intermetallic Nb2V3Al (R-3m, no. 166)
functional: DFT-PBEsol
density of states within about 0.4 eV of the Fermi level: 1.091 states/eV per atom

Co2ZrSi2 (I4/mmm)
functional: DFT-HSE06
density of states within about 0.4 eV of the Fermi level: 0.301 states/eV per atom

intermetallic Au2Ni3Sn2 (R-3m, no. 166), neutral vacancy on the Ni sublattice (14-fold site), cell size N_atoms = 28
functional: DFT-r2SCAN
density of states within about 0.4 eV of the Fermi level: 0.468 states/eV per atom

CaLa3Te4 (P63/mmc), neutral La vacancy (site 2 of 2), 64-atom cell
functional: DFT-PBEsol
density of states within about 0.4 eV of the Fermi level: 0.545 states/eV per atom

intermetallic BaZn5 (Cmcm, no. 63), Cd at the Zn position (site 2 of 3), substituted fraction x = 1/20
functional: HISS
density of states within about 0.4 eV of the Fermi level: 0.336 states/eV per atom

intermetallic CaPt3Al2 (P6/mmm, no. 191)
functional: BEEF-vdW
density of states within about 0.4 eV of the Fermi level: 0.289 states/eV per atom

Ge4C (R-3m, no. 166), Al at the Ge position (site 3 of 4), substituted fraction x = 1/24
functional: DFT-HSE06
density of states within about 0.4 eV of the Fermi level: 0.077 states/eV per atom

Y4InS2 (P21/m), neutral Y vacancy (4-fold site), 28-atom cell
functional: BEEF-vdW
density of states within about 0.4 eV of the Fermi level: 0.639 states/eV per atom

AuSnSb (F-43m)
functional: rev-vdW-DF2
density of states within about 0.4 eV of the Fermi level: 0.394 states/eV per atom

intermetallic MgIr3 (I4/mmm, no. 139), neutral H interstitial, cell size N_atoms = 32
functional: AM05
density of states within about 0.4 eV of the Fermi level: 0.658 states/eV per atom

Cs2RuCl5Br (I4mm), neutral Ru vacancy, 36-atom cell
functional: WC
density of states within about 0.4 eV of the Fermi level: 0.427 states/eV per atom
spin polarisation near the Fermi level: -78.18 %
net spin moment of the cell: 5.974 μB
largest spin moment on one atom: 1.390 μB

MgAgZn2Se4 (magnesium silver zinc selenide) (I-42m, no. 121), Hg at the Zn position, substituted fraction x = 1/8
functional: rev-vdW-DF2
density of states within about 0.4 eV of the Fermi level: 0.522 states/eV per atom